Simulation summary

Within r2SCAN+rVV10, C14H26NiO6 (P-1, #2) is found to have a nearest-neighbour H–O distance of 0.99 angstrom, a nearest-neighbour H–C distance of 1.08 angstrom, a nearest-neighbour C–O distance of 1.26 angstrom and a nearest-neighbour Ni–O distance of 1.99 angstrom.
Within r2SCAN, VMoB2 (Pmc2_1, #26) is found to have a B–B nearest-neighbor distance of 1.82 angstrom, a nearest-neighbour V–B distance of 2.25 angstrom and a nearest-neighbour Mo–B distance of 2.28 angstrom.
Within r2SCAN+rVV10, Cr2Se2BrCl (Pmm2, #25) is found to have a nearest-neighbour Cr–Cl distance of 2.38 angstrom, a nearest-neighbour Cr–Br distance of 2.50 angstrom and a nearest-neighbour Cr–Se distance of 2.50 angstrom.
Within r2SCAN, SrS3O10 (P21/c) is found to have a nearest-neighbour S–O distance of 1.43 angstrom and a nearest-neighbour Sr–O distance of 2.52 angstrom.
Within r2SCAN, Hf3Pd12Al (P4/mmm, #123) is found to have a nearest-neighbour Pd–Al distance of 2.75 angstrom, a Pd–Pd nearest-neighbor distance of 2.75 angstrom and a nearest-neighbour Hf–Pd distance of 2.76 angstrom.
Within r2SCAN, CuAg2ZnGa (Imm2, #44) is found to have a nearest-neighbour Cu–Ga distance of 2.48 angstrom, a nearest-neighbour Cu–Zn distance of 2.50 angstrom and a nearest-neighbour Ag–Zn distance of 2.69 angstrom.
C7H14N2O4 (P-1, #2) was studied in r2SCAN+rVV10, where its nearest-neighbour H–O distance equals 0.97 angstrom, its nearest-neighbour C–H distance equals 1.08 angstrom, its nearest-neighbour C–O distance equals 1.25 angstrom and its nearest-neighbour C–N distance equals 1.33 angstrom.
Within r2SCAN, SrScAu2Ga2 (P-3m1, #164) is found to have a nearest-neighbour Au–Ga distance of 2.59 angstrom, a nearest-neighbour Sc–Au distance of 2.96 angstrom and a nearest-neighbour Sr–Ga distance of 3.45 angstrom.
MgPd5Si2 (Immm, #71) was studied in r2SCAN, where its nearest-neighbour Pd–Si distance equals 2.32 angstrom and its nearest-neighbour Mg–Pd distance equals 2.96 angstrom.
Tl2UBr2Cl4 (C2/m, #12) was studied in r2SCAN+U, where its nearest-neighbour U–Cl distance equals 2.62 angstrom, its nearest-neighbour U–Br distance equals 2.82 angstrom and its nearest-neighbour Tl–Br distance equals 3.32 angstrom.
Within r2SCAN, HfTiCo2Ir2Al2 (P-4m2) is found to have a nearest-neighbour Co–Al distance of 2.60 angstrom, a nearest-neighbour Ti–Co distance of 2.60 angstrom, a nearest-neighbour Ir–Al distance of 2.61 angstrom, a nearest-neighbour Ti–Ir distance of 2.61 angstrom and a nearest-neighbour Hf–Ir distance of 2.67 angstrom.
Within r2SCAN, NaFeSe2 (C2/c, #15) is found to have a nearest-neighbour Fe–Se distance of 2.37 angstrom and a nearest-neighbour Na–Se distance of 2.91 angstrom.
Y4SiSe2S (P2/m, #10) was studied in r2SCAN, where its nearest-neighbour Y–Si distance equals 2.78 angstrom, its nearest-neighbour Y–S distance equals 2.81 angstrom and its nearest-neighbour Y–Se distance equals 2.92 angstrom.
Within r2SCAN, ThCr2Si2-type PrCo2Si2 (I4/mmm) is found to have a nearest-neighbour Co–Si distance of 2.28 angstrom and a nearest-neighbour Pr–Si distance of 3.13 angstrom.
MnCo5Zn2 (I4/mmm) was studied in r2SCAN, where its Co–Co nearest-neighbor distance equals 2.44 angstrom, its nearest-neighbour Mn–Co distance equals 2.44 angstrom and its nearest-neighbour Co–Zn distance equals 2.51 angstrom.
Within r2SCAN, BaCa2Mg2Sn2 (R-3m, #166) is found to have a nearest-neighbour Mg–Sn distance of 2.99 angstrom, a nearest-neighbour Ca–Mg distance of 3.14 angstrom and a nearest-neighbour Ba–Sn distance of 3.76 angstrom.
Ba2PdGa4Ge3 (P-4m2, #115) was studied in r2SCAN, where its nearest-neighbour Ga–Ge distance equals 2.61 angstrom, its nearest-neighbour Pd–Ga distance equals 2.61 angstrom and its nearest-neighbour Ba–Pd distance equals 3.48 angstrom.
La3Ni2Rh2As4 (P-3m1) was studied in r2SCAN, where its nearest-neighbour Ni–As distance equals 2.38 angstrom, its nearest-neighbour Rh–As distance equals 2.44 angstrom and its nearest-neighbour La–As distance equals 3.08 angstrom.
TlHgSnBr5 (C2/c, #15) was studied in r2SCAN+rVV10, where its nearest-neighbour Hg–Br distance equals 2.63 angstrom, its nearest-neighbour Sn–Br distance equals 2.87 angstrom and its nearest-neighbour Tl–Br distance equals 3.20 angstrom.
Within r2SCAN, HfTa2C2 (Immm, #71) is found to have a nearest-neighbour Ta–C distance of 2.17 angstrom and a nearest-neighbour Hf–C distance of 2.30 angstrom.
Ta2NbGe (Cmcm, #63) was studied in r2SCAN, where its nearest-neighbour Ta–Ge distance equals 2.61 angstrom and its nearest-neighbour Nb–Ge distance equals 2.72 angstrom.
Mg6Au5Zn (Immm, #71) was studied in r2SCAN, where its nearest-neighbour Mg–Au distance equals 2.77 angstrom and its nearest-neighbour Mg–Zn distance equals 2.86 angstrom.
ScPd6Si4 (P-6m2, #187) was studied in r2SCAN, where its nearest-neighbour Pd–Si distance equals 2.37 angstrom and its nearest-neighbour Sc–Si distance equals 2.97 angstrom.
Ag3ZnAl3 (R3m) was studied in r2SCAN, where its nearest-neighbour Ag–Al distance equals 2.67 angstrom and its nearest-neighbour Zn–Al distance equals 2.69 angstrom.
Within r2SCAN+rVV10, Na2SrPbCl6 (R3, #146) is found to have a nearest-neighbour Na–Cl distance of 2.72 angstrom, a nearest-neighbour Sr–Cl distance of 2.87 angstrom and a nearest-neighbour Pb–Cl distance of 2.89 angstrom.
Within r2SCAN, La3Pt2Cu2Si4 (Immm, #71) is found to have a nearest-neighbour Cu–Si distance of 2.38 angstrom, a nearest-neighbour Pt–Si distance of 2.49 angstrom, a nearest-neighbour La–Cu distance of 3.19 angstrom and a nearest-neighbour La–Si distance of 3.19 angstrom.
Within r2SCAN, La2Mo2C3 (C2/m, #12) is found to have a nearest-neighbour Mo–C distance of 2.05 angstrom and a nearest-neighbour La–C distance of 2.59 angstrom.
Within r2SCAN, Ca2Au2In3Ga (Cm, #8) is found to have a nearest-neighbour Au–Ga distance of 2.71 angstrom, a nearest-neighbour Au–In distance of 2.82 angstrom and a nearest-neighbour Ca–Au distance of 3.04 angstrom.
C18H22CoN4O16 (P-1, #2) was studied in r2SCAN+rVV10, where its nearest-neighbour H–O distance equals 0.99 angstrom, its nearest-neighbour H–C distance equals 1.08 angstrom, its nearest-neighbour N–O distance equals 1.22 angstrom, its nearest-neighbour C–O distance equals 1.25 angstrom, its C–C nearest-neighbor distance equals 1.38 angstrom and its nearest-neighbour Co–O distance equals 2.04 angstrom.
HfTa5Ru6 (Cmmm, #65) was studied in r2SCAN, where its nearest-neighbour Ta–Ru distance equals 2.68 angstrom and its nearest-neighbour Hf–Ru distance equals 2.77 angstrom.
Within r2SCAN+rVV10, Cs3BaGe2Cl9 (P-3m1, #164) is found to have a nearest-neighbour Ge–Cl distance of 2.59 angstrom, a nearest-neighbour Ba–Cl distance of 2.96 angstrom and a nearest-neighbour Cs–Cl distance of 3.64 angstrom.
Within r2SCAN, ordered BaMg0.75Zn0.25 (P4/mmm, #123) is found to have a nearest-neighbour Ba–Zn distance of 3.58 angstrom and a nearest-neighbour Ba–Mg distance of 3.76 angstrom.